[AMSET in r²SCAN] ilmenite-type sodium metaniobate [No. 148], temperature: 300, carriers: holes, doping: 19: mobility of holes at 300 K by AMSET = 4 cm²/(V s), Seebeck coefficient with 10¹⁹ holes per cm³ at 300 K by AMSET = 592 μV/K, peak power factor with holes at 300 K by AMSET = 29.3 μW/(cm K²)
[AMSET in r²SCAN with spin-orbit coupling] rock-salt baria, temperature: 300, carriers: holes, doping: 19: mobility of holes at 300 K by AMSET = 8 cm²/(V s), Seebeck coefficient with 10¹⁹ holes per cm³ at 300 K by AMSET = 385 μV/K, peak power factor with holes at 300 K by AMSET = 33.5 μW/(cm K²)
[AMSET without the carriers' screening of phonons (r²SCAN's bands fitted to HSE06's, with spin-orbit coupling)] ordered Mg0.5Hg0.5Se [No. 122], temperature: 300, bands: hse06, carriers: holes, doping: 19: mobility of holes at 300 K by AMSET = 9 cm²/(V s), mobility of holes at 300 K by AMSET along the second-best axis = 9 cm²/(V s), share of polar phonons in the pure crystal's scattering of holes at 300 K = 97 %, rate at which polar phonons scatter holes in the pure crystal at 300 K = 184.4 per ps, mobility with 10¹⁹ holes per cm³ at 300 K by AMSET = 9 cm²/(V s), conductivity with 10¹⁹ holes per cm³ at 300 K by AMSET = 14 S/cm
[AMSET in r²SCAN with spin-orbit coupling] HgBeS2 [I-42d], temperature: 300, carriers: holes, doping: 19: mobility of holes at 300 K by AMSET = 12 cm²/(V s), Seebeck coefficient with 10¹⁹ holes per cm³ at 300 K by AMSET = 311 μV/K, peak power factor with holes at 300 K by AMSET = 18.6 μW/(cm K²)
[AMSET without the carriers' screening of phonons (r²SCAN's bands fitted to HSE06's, with spin-orbit coupling)] Al4Sb2SnTe [No. 121]: mobility of holes at 300 K by AMSET = 302 cm²/(V s), peak power factor with holes at 300 K by AMSET = 17.8 μW/(cm K²), Seebeck coefficient with 10¹⁹ holes per cm³ at 300 K by AMSET = 264 μV/K, peak figure of merit with holes at 300 K for an assumed lattice = 0.40, mobility of holes at 300 K by AMSET along the second-best axis = 299 cm²/(V s), rate at which polar phonons scatter holes in the pure crystal at 300 K = 10.6 per ps
[AMSET without the carriers' screening of phonons (r²SCAN's bands fitted to HSE06's, with spin-orbit coupling)] AlNOZn [No. 26]: mobility of holes at 300 K by AMSET = 34 cm²/(V s), peak power factor with holes at 300 K by AMSET = 6.4 μW/(cm K²), Seebeck coefficient with 10¹⁹ holes per cm³ at 300 K by AMSET = 377 μV/K, peak figure of merit with holes at 300 K for an assumed lattice = 0.18, mobility of holes at 300 K by AMSET along the second-best axis = 11 cm²/(V s), rate at which polar phonons scatter holes in the pure crystal at 300 K = 36.9 per ps
[AMSET without the carriers' screening of phonons (r²SCAN's bands fitted to HSE06's, with spin-orbit coupling)] As2Ca4S [No. 122]: mobility of holes at 300 K by AMSET = 37 cm²/(V s), peak power factor with holes at 300 K by AMSET = 2.7 μW/(cm K²), Seebeck coefficient with 10¹⁹ holes per cm³ at 300 K by AMSET = 205 μV/K, peak figure of merit with holes at 300 K for an assumed lattice = 0.07, mobility of holes at 300 K by AMSET along the second-best axis = 44 cm²/(V s), rate at which polar phonons scatter holes in the pure crystal at 300 K = 84.4 per ps
[AMSET in r²SCAN with spin-orbit coupling] Sn2O3 (ditin trioxide) [No. 148], temperature: 300, carriers: holes, doping: 19: mobility of holes at 300 K by AMSET = 40 cm²/(V s), Seebeck coefficient with 10¹⁹ holes per cm³ at 300 K by AMSET = 240 μV/K, peak power factor with holes at 300 K by AMSET = 4.6 μW/(cm K²)
[AMSET without the carriers' screening of phonons (r²SCAN's bands fitted to HSE06's, with spin-orbit coupling)] CuGaTe4Zn2 [No. 121]: mobility of holes at 300 K by AMSET = 150 cm²/(V s), peak power factor with holes at 300 K by AMSET = 11.6 μW/(cm K²), Seebeck coefficient with 10¹⁹ holes per cm³ at 300 K by AMSET = 256 μV/K, peak figure of merit with holes at 300 K for an assumed lattice = 0.28, mobility of holes at 300 K by AMSET along the second-best axis = 148 cm²/(V s), rate at which polar phonons scatter holes in the pure crystal at 300 K = 25.2 per ps
[AMSET (r²SCAN's bands fitted to HSE06's, with spin-orbit coupling)] AgI4Rb5 [No. 139]: mobility of holes at 300 K by AMSET = 0.97 cm²/(V s), Seebeck coefficient with 10¹⁹ holes per cm³ at 300 K by AMSET = 557 μV/K, mobility of holes at 300 K by AMSET along the second-best axis = 1 cm²/(V s), rate at which polar phonons scatter holes in the pure crystal at 300 K = 449.2 per ps, share of polar phonons in the pure crystal's scattering of holes at 300 K = 97 %, conductivity with 10¹⁹ holes per cm³ at 300 K by AMSET = 3 S/cm
[AMSET without the carriers' screening of phonons (r²SCAN's bands fitted to HSE06's, with spin-orbit coupling)] CaIn2N2 [R-3m]: mobility of holes at 300 K by AMSET = 185 cm²/(V s), peak power factor with holes at 300 K by AMSET = 15.0 μW/(cm K²), Seebeck coefficient with 10¹⁹ holes per cm³ at 300 K by AMSET = 311 μV/K, peak figure of merit with holes at 300 K for an assumed lattice = 0.42, mobility of holes at 300 K by AMSET along the second-best axis = 24 cm²/(V s), rate at which polar phonons scatter holes in the pure crystal at 300 K = 16.0 per ps
[AMSET without the carriers' screening of phonons (r²SCAN's bands fitted to HSE06's, with spin-orbit coupling)] β-gallium monoselenide: mobility of holes at 300 K by AMSET = 133 cm²/(V s), peak power factor with holes at 300 K by AMSET = 5.1 μW/(cm K²), Seebeck coefficient with 10¹⁹ holes per cm³ at 300 K by AMSET = 216 μV/K, peak figure of merit with holes at 300 K for an assumed lattice = 0.14, mobility of holes at 300 K by AMSET along the second-best axis = 40 cm²/(V s), rate at which polar phonons scatter holes in the pure crystal at 300 K = 35.3 per ps; vs measured: hole mobility 210 cm²/(V s) (hexagonal, along c)
[AMSET without the carriers' screening of phonons (r²SCAN's bands fitted to HSE06's, with spin-orbit coupling)] AlCdSSb [No. 31], temperature: 300, bands: hse06, carriers: holes, doping: 19: mobility of holes at 300 K by AMSET = 132 cm²/(V s), mobility of holes at 300 K by AMSET along the second-best axis = 66 cm²/(V s), share of polar phonons in the pure crystal's scattering of holes at 300 K = 87 %, rate at which polar phonons scatter holes in the pure crystal at 300 K = 35.7 per ps, mobility with 10¹⁹ holes per cm³ at 300 K by AMSET = 68 cm²/(V s), conductivity with 10¹⁹ holes per cm³ at 300 K by AMSET = 110 S/cm
[AMSET without the carriers' screening of phonons (r²SCAN's bands fitted to HSE06's, with spin-orbit coupling)] HfSe4Te [No. 10]: mobility of holes at 300 K by AMSET = 100 cm²/(V s), peak power factor with holes at 300 K by AMSET = 7.6 μW/(cm K²), Seebeck coefficient with 10¹⁹ holes per cm³ at 300 K by AMSET = 221 μV/K, peak figure of merit with holes at 300 K for an assumed lattice = 0.19, mobility of holes at 300 K by AMSET along the second-best axis = 37 cm²/(V s), rate at which polar phonons scatter holes in the pure crystal at 300 K = 60.8 per ps
[AMSET without the carriers' screening of phonons (r²SCAN's bands fitted to HSE06's, with spin-orbit coupling)] HgCd2Se3 [Cc]: mobility of holes at 300 K by AMSET = 26 cm²/(V s), peak power factor with holes at 300 K by AMSET = 6.1 μW/(cm K²), Seebeck coefficient with 10¹⁹ holes per cm³ at 300 K by AMSET = 304 μV/K, peak figure of merit with holes at 300 K for an assumed lattice = 0.15, mobility of holes at 300 K by AMSET along the second-best axis = 26 cm²/(V s), rate at which polar phonons scatter holes in the pure crystal at 300 K = 92.2 per ps